First-principles data

PBE0-D3(BJ)//ωB97X-D3(BJ) run on gas-phase dissociative electron attachment e⁻ + SiH3(tBu) → SiH3⁻ + tBu (remark: not checked against measurements) finished: thermochemical threshold energy at 0 K = 1.81 eV
ωB97M-V//ωB97X-D3(BJ) run on gas-phase DEA reaction SiOCl2 + e⁻ → SiCl2⁻ + O (remark: not checked against measurements) finished: thermochemical threshold energy at 0 K = 4.27 eV
CCSD(T)//ωB97X-D3(BJ) run on the gas-phase dissociative ionization e⁻ + PH2(SH) → PH2⁺ + SH + 2 e⁻ (remark: not checked against measurements) finished: thermochemical threshold energy at 0 K = 12.53 eV
ωB97M-V//ωB97X-D3(BJ) run on the gas-phase ion-pair formation e⁻ + GaCl3(NHMe2) → GaCl2(NHMe2)⁺ + Cl⁻ + e⁻ (remark: not checked against measurements) finished: thermochemical threshold energy at 0 K = 7.34 eV
CCSD(T)//ωB97X-D3(BJ) run on process BCl2(PH3)(g) + e⁻ → BCl(PH3)(g) + Cl⁺(g) + 2e⁻ (remark: not checked against measurements; a ground state's spin is unsure; a ligand is only loosely held, with no true bond) finished: thermochemical threshold energy at 0 K = 16.99 eV
B2GP-PLYP-D3(BJ)//ωB97X-D3(BJ) run on gas-phase electron-impact dissociative ionization e + ZrH3 → ZrH2⁺ + H + 2e (remark: not checked against measurements) finished: thermochemical threshold energy at 0 K = 10.01 eV
ωB97M-V//ωB97X-D3(BJ) run on the gas-phase dissociative electron attachment e⁻ + MoOCl(OEt) → MoCl(OEt) + O⁻ (remark: not checked against measurements) finished: thermochemical threshold energy at 0 K = 5.15 eV
PBE0-D3(BJ)//ωB97X-D3(BJ) run on the gas-phase dissociative ionization e⁻ + Ta(SH)2 → Ta(SH) + SH⁺ + 2 e⁻ (remark: not checked against measurements; a ground state's spin is unsure) finished: thermochemical threshold energy at 0 K = 14.35 eV
ωB97M-V//ωB97X-D3(BJ) run on gas-phase dissociative electron attachment e⁻ + WOCl4(NCMe) → WOCl4⁻ + MeCN, NCMe: acetonitrile (remark: not checked against measurements) finished: thermochemical threshold energy at 0 K = -3.15 eV
B2GP-PLYP-D3(BJ)//ωB97X-D3(BJ) run on gas-phase dipolar dissociation e⁻ + NiCl2(NH3) → NiCl2⁻ + NH3⁺ + e⁻ (remark: not checked against measurements) finished: thermochemical threshold energy at 0 K = 7.85 eV
ωB97M-V//ωB97X-D3(BJ) run on gas-phase dissociative electron attachment e⁻ + Sn(OH)(Me-amd) → Sn(OH)⁻ + Me-amd, Me-amd: N,N'-dimethylacetamidinato (remark: not checked against measurements) finished: thermochemical threshold energy at 0 K = 2.69 eV
B2GP-PLYP-D3(BJ)//ωB97X-D3(BJ) run on the gas-phase dissociative ionization e⁻ + NbH4 → NbH3⁺ + H + 2 e⁻ (remark: not checked against measurements) finished: thermochemical threshold energy at 0 K = 10.70 eV